Calculated properties

[HSE] tetragonal Eu1 K1 Na1 Nb1 O5 (100) in P4/nmm, tetragonal, top layer 2 O, then KNaEuNbO, from the bulk band edges: electron affinity = 1.78 eV
[HSE] cubic S4 Se4 Si1 V4 (210) in F-43m, cubic, top layer Se (out of VSe), then S (out of SeS2), V, SeS (out of SeS2), V (out of VSe) and Si, from the bulk band edges: electron affinity = 4.47 eV
[HSE] Sr2CoTaO6 in Fm-3m, (110) surface, ending in half a plane of O over Sr2CoTaO2, from the bulk band edges: electron affinity = 3.49 eV
[HSE] hexagonal F1 La1 Se1 (0001) in P63/mmc, hexagonal, top layer a half layer of Se, then LaF, from the bulk band edges: electron affinity = 4.58 eV
[r²SCAN] rhombohedral Cr3 Mg2 S8 Sc1 (01-12) in R-3m, rhombohedral, top layer a half layer of Mg, then 2 S, from the bulk band edges: electron affinity = 3.98 eV
[r²SCAN+U] orthorhombic CsCoCl3·2H2O (100) in Pcca, orthorhombic, top layer a half layer of CsCl, then H, from the bulk band edges: electron affinity = 2.84 eV
[r²SCAN+rVV10] tetragonal O2 Se1 (110) in P42/mbc, tetragonal, top layer a half layer of O, then Se, from the bulk band edges: electron affinity = 3.71 eV
[r²SCAN] tetragonal B1 Li1 Si2 (001) in P42/nmc, tetragonal, top layer Li, then Si, from the bulk band edges: electron affinity = 2.95 eV